Calculated properties

Within SG4, SrGa2S2Se2 [Cccm] is found to have a directionally averaged hole effective mass (harmonic mean) of 0.734 mₑ. Within r²SCAN+D3(BJ), NaSnAs [No. 186] is found to have a directionally averaged hole effective mass (harmonic mean) of 0.331 mₑ. Within r2SCAN meta-GGA, SrCa₅Ga₄As₈ [No. 5] is found to have a directionally averaged hole effective mass (harmonic mean) of 0.247 mₑ, a highest Γ-point phonon frequency of the simulation cell of 256.0 cm^-1 and a formation energy referenced to the C2/c phases of Ca₃Ga₂As₄ and Sr₃Ga₂As₄ of 14.80 meV atom⁻¹. Within DFT (PBEsol), HfSiC₂ [No. 186] is found to have a directionally averaged hole effective mass (harmonic mean) of 0.379 mₑ, a G_Hill of 56.36 GPa, an aggregate Young's modulus Y (VRH) of 152.6 GPa, a C11 of 291.2 GPa and a C12 of 101.4 GPa. Within r2SCAN meta-GGA, GaB2P2Sb [P3m1] is found to have a directionally averaged hole effective mass (harmonic mean) of 0.229 mₑ. Mg₂HgZn₂Te₅ [No. 160] was studied in DFT (PBEsol), where its directionally averaged hole effective mass (harmonic mean) equals 0.195 mₑ, its G_Hill equals 15.14 GPa, its aggregate Young's modulus Y (VRH) equals 40.51 GPa, its C11 equals 65.56 GPa and its C12 equals 30.42 GPa. Na2Ag2TiS4 [C222] was studied in r2SCAN meta-GGA, where its directionally averaged hole effective mass (harmonic mean) equals 0.769 mₑ. Within r²SCAN+rVV10, CsLiPbF₆ [No. 149] (remark: doubtful) is found to have a directionally averaged hole effective mass (harmonic mean) of 2.821 mₑ. Within PBEsol+D4, RbBrCl₂ [No. 194] (remark: doubtful) is found to have a directionally averaged hole effective mass (harmonic mean) of 2.143 mₑ. BaPbBO₃Br [No. 143] was studied in DFT-LDA (remark: doubtful), where its directionally averaged hole effective mass (harmonic mean) equals 1.876 mₑ. Ca₃HgF₈ [No. 221] was studied in DFT-LDA, where its directionally averaged hole effective mass (harmonic mean) equals 2.298 mₑ. Within DFT (PBEsol), Al₄AsSb₃ [No. 115] is found to have a directionally averaged hole effective mass (harmonic mean) of 0.181 mₑ, a G_Hill of 30.65 GPa, an aggregate Young's modulus Y (VRH) of 78.09 GPa, a C11 of 104.7 GPa and a C12 of 25.25 GPa. Within HSE06 hybrid DFT, NaAlSe₂S [No. 8] (remark: doubtful) is found to have a directionally averaged hole effective mass (harmonic mean) of 0.218 mₑ. Within r2SCAN meta-GGA, In₂Ga₂AlAs₄P [No. 8] is found to have a directionally averaged hole effective mass (harmonic mean) of 0.149 mₑ, a highest Γ-point phonon frequency of the simulation cell of 354.2 cm^-1 and a formation energy referenced to the Imm2 phases of In₂Ga₂AlP₅ and In₂Ga₂AlAs₅ of 7.542 meV atom⁻¹. Cs₂SrZn₂Se₃S [No. 8] was studied in r2SCAN meta-GGA (remark: doubtful), where its directionally averaged hole effective mass (harmonic mean) equals 0.803 mₑ. Within vdW-DF2, CdPb3S2Se2 [Pmm2] (remark: doubtful: the gap is so narrow that the bands may be inverted) is found to have a directionally averaged hole effective mass (harmonic mean) of 0.172 mₑ.